Simulation summary

beryllium zinc selenide (BeZnSe2) (No. 115) was studied in HISS (remark: doubtful: it includes the strain energy of another functional's geometry), where its mixing enthalpy with respect to F-43m ZnSe and F-43m BeSe equals 31.09 meV/atom.